Computed values

Formula & Symmetry & Case & experiment & Method & Remark & Result \\
\hline
orthorhombic Rb3CuO2F2 & No. 71 & - & - & HSEsol & - & calculated minimum vertical gap between the valence and conduction bands 3.41 eV; calculated E_g (with SOC) 3.15 eV; ρ 4.17 g/cm^3; energy relative to the most stable decomposition products 40 meV atom⁻¹ \\
FeCoB & Fmmm & - & - & r²SCAN & - & shear elastic modulus 148 GPa; elastic modulus (E) 375 GPa \\
orthorhombic CuTcO4 & No. 63 & - & - & r2SCAN+U & - & ΔH_f -1.37 eV per atom \\
rhombohedral silver metaniobate (AgNbO3) & No. 161 & - & - & HSE06 & without LO-TO splitting & top zone-centre optical mode 919 cm^-1 \\
tetragonal NaTh2Si6N11(111) surface & No. 100 & - & - & r²SCAN & - & specific surface energy 1.78 J/m2 \\
Sr4Ta3VO12 & C2/m & - & - & r2SCAN, for the best-conducting or the mean polarisation & above a zero of ε1 at 0.75 eV that is too damped to count & energy of the first plasmon for the polarisation of highest conductivity or averaged over polarisations 13.04 eV \\
Ta3Mn & P4/mmm & - & - & r²SCAN & - & ρ 15.36 g/cm^3; atomization energy per atom 6.79 eV per atom; total DOS at the Fermi energy 0.608 per eV per atom \\
tetragonal tungsten(VI) oxytetrafluoride (WOF4) & No. 79 & - & - & r2SCAN+rVV10 & - & net spin moment 0.00 μ_B/atom \\
trigonal Sb5Te4 & No. 164 & - & - & r2SCAN+D4 & - & net spin moment 0.00 μ_B/atom \\
cubic Ca2AuP(211) surface & No. 225 & - & - & r²SCAN & - & specific surface energy 0.70 J/m2 \\
wurtzite-derived Zn2PN3 & - & - & - & Boltzmann equation in r2SCAN & - & relative coherence contribution to the lattice thermal conductivity at 300 K (BTE, r2SCAN) 0.64 %; κ_ph anisotropy (most conductive over least conductive direction) at T = 300 K in r2SCAN 1.3; κ_lat along the lowest-conductivity axis (T = 300 K, r²SCAN) 26.88 W m-1 K-1; mean fractional phonon linewidth ⟨Γ/ω⟩ at T = 300 K from r²SCAN 1.1 %; orientation-averaged phonon thermal conductivity at 300 K from r²SCAN Boltzmann transport calculations 30.07 W m-1 K-1 \\
orthorhombic Co2Pt(010) surface & No. 63 & - & - & r²SCAN & - & specific surface energy 1.95 J/m2 \\
cubic aluminium antimonide (AlSb) & No. 216 & - & shear modulus = 32.5 GPa (isotropic average), Young's modulus = 83 GPa (polycrystal, 298 K) & r2SCAN+rVV10 & - & shear elastic modulus 32 GPa; elastic modulus (E) 81 GPa \\
CaPtRh2O6 & Cmmm & - & - & r²SCAN & - & ΔH_f -1.39 eV per atom \\
rhombohedral InPaO3 & No. 160 & spin-paired calculation & - & r2SCANh & - & calculated E_g 2.73 eV \\
monoclinic ZnSc8Hf6N15(133) surface & No. 12 & - & - & PBEsol & - & workfunction 2.38 eV \\